[transition-state theory on r²SCAN+rVV10] methylated amorphous SiO2 (a model of SiOCH), with 2.8 Si-CH3 and 1.4 OH per nm², carrying the product of Ru(chd)(CO)3 → Ru(chd)(CO)2* + CO, H2 adsorbed, A = 1.45 nm², P = 10 Pa (remark: not checked against measurements; one patch of a glass that a learned potential made; the slab may have a lower form): log10 of the equilibrium fractional coverage by the intact molecule, ignoring reactions (250 °C) = -7.1
[transition-state theory on rev-vdW-DF2//r²SCAN+rVV10] amorphous HfO2 with 6.7 OH/nm², bis(cyclopentadienyl)dimethylhafnium adsorbed on a full inhibitor layer of trimethoxy(propyl)silane (bound by Si(nPr)(OMe)3 + H* → SiC5H13O2* + CH4O; 2.5 per nm²), A = 1.19 nm², P = 10 Pa (remark: not checked against measurements; one patch of a glass that a learned potential made; with estimated vibrations): log10 of the equilibrium fractional coverage by the intact molecule, ignoring reactions (250 °C) = -9.0
[transition-state theory on r²SCAN+rVV10] wz-CoO(0001) with 5.7 bridging OH nm⁻², as a model of the native oxide on cobalt, HfCl4 adsorbed on a full inhibitor layer of acetylacetone (enol) (bound by Hacac + OH* → C5H7O2* + H2O; 2.8 per nm²), A = 1.40 nm², P = 10 Pa (remark: not checked against measurements; with estimated vibrations): log10 of the equilibrium fractional coverage by the intact molecule, ignoring reactions (250 °C) = 0.0
[transition-state theory on ωB97M-V//r²SCAN+rVV10] β-Si3N4(0001) with 6.0 OH and 6.0 NH per nm², carrying the product of O-H* + Ru(EtCp)2 → O-Ru(EtCp)* + EtCpH, H2 adsorbed, A = 1.50 nm², P = 10 Pa (remark: not checked against measurements; includes a rearrangement of the surface; the slab has a lower form): log10 of the equilibrium fractional coverage by the intact molecule, ignoring reactions (250 °C) = -6.9
[transition-state theory on r²SCAN+rVV10] clean Ru(0001) surface, (cyclopentadienyl)tris(dimethylamido)hafnium adsorbed on a full inhibitor layer of C6H6 (bound by C6H6 → C6H6*; 2.5 per nm²), less one molecule per cell,, A = 1.57 nm², P = 10 Pa (remark: not checked against measurements; with estimated vibrations): log10 of the equilibrium fractional coverage by the intact molecule, ignoring reactions (250 °C) = -3.9
[transition-state theory on HSE06-D3(BJ)//r²SCAN+rVV10] m-ZrO2(-111) hydroxylated with 4.5 bridging OH nm⁻², HfCl4 adsorbed on a full inhibitor layer of acetylacetone (enol) (bound by Hacac + OH* → C5H7O2* + H2O; 3.0 per nm²), A = 1.33 nm², P = 10 Pa (remark: not checked against measurements; the adsorbed precursor has a lower state, perhaps behind a barrier; with estimated vibrations): log10 of the equilibrium fractional coverage by the intact molecule, ignoring reactions (250 °C) = -8.7
[transition-state theory on optB88-vdW//r²SCAN+rVV10] Cu2O(100) with 5.6 bridging OH per nm² (a model of copper's native oxide), H2 adsorbed on a full inhibitor layer of bis(dimethylamino)dimethylsilane (bound by SiMe2(NMe2)2 + H* → SiC4H12N* + C2H7N; 1.4 per nm²), 1.43 nm² cell, gas at 10 Pa (remark: r2SCAN+rVV10 missed its lab check on layers' densities and losses): log10 of the equilibrium fractional coverage by the intact molecule, ignoring reactions (250 °C) = -8.5
[transition-state theory on r²SCAN+rVV10] clean Cu(111) surface, Hf(NO3)4 adsorbed on a full inhibitor layer of acetic acid (bound by AcOH → C2H3O2* + ½ H2; 6.7 per nm²), A = 1.48 nm², P = 10 Pa (remark: not checked against measurements; the adsorbed precursor has a lower state, perhaps behind a barrier; with estimated vibrations): log10 of the equilibrium fractional coverage by the intact molecule, ignoring reactions (250 °C) = -8.6
[transition-state theory on optB88-vdW//r²SCAN+rVV10] clean Mo(110) surface, Mo(CO)6 adsorbed on a full inhibitor layer of ethanol (bound by EtOH → C2H5O* + ½ H2; 5.9 per nm²), less one molecule per cell,, A = 1.54 nm², P = 10 Pa (remark: not checked against measurements; the adsorbed molecule has taken so much charge that it has all but reacted; the inhibitors move aside, over an unknown barrier; the reference layer relaxed to a lower form; with estimated vibrations): log10 of the equilibrium fractional coverage by the intact molecule, ignoring reactions (250 °C) = 0.0
[transition-state theory on rev-vdW-DF2//r²SCAN+rVV10] bare TiN(100), MoF6 adsorbed on a full inhibitor layer of acetic acid (bound by AcOH → C2H3O2* + ½ H2; 5.6 per nm²), less one molecule per cell,, 1.78 nm² cell, gas at 10 Pa (remark: not checked against measurements; with estimated vibrations): log10 of the equilibrium fractional coverage by the intact molecule, ignoring reactions (400 °C) = 0.0
[transition-state theory on r²SCAN+rVV10] clean W(110) surface, MoOF4 adsorbed on a full inhibitor layer of bis(dimethylamino)dimethylsilane (bound by SiMe2(NMe2)2 → SiC4H12N* + C2H6N*; 1.3 per nm²), less one molecule per cell,, A = 1.48 nm², P = 10 Pa (remark: not checked against measurements; with estimated vibrations): log10 of the equilibrium fractional coverage by the intact molecule, ignoring reactions (400 °C) = 0.0
[transition-state theory on rev-vdW-DF2//r²SCAN+rVV10] amorphous WO3, OH coverage 4.1 nm⁻² (native WOx model), MoO2Cl2 adsorbed on a full inhibitor layer of (dimethylamino)trimethylsilane (bound by SiMe3(NMe2) + H* → SiC3H9* + C2H7N; 2.7 per nm²), less one molecule per cell,, A = 1.46 nm², P = 10 Pa (remark: not checked against measurements; one patch of a glass that a learned potential made; with estimated vibrations): log10 of the equilibrium fractional coverage by the intact molecule, ignoring reactions (400 °C) = -9.5